Computed values

DFT (r2SCAN) run on RuIn2 intermetallic [I4/mcm], in the RuSn2 lattice finished: compression modulus = 73 GPa
B1WC run on MgHF [Pmn2_1] finished: computed band-gap energy = 5.91 eV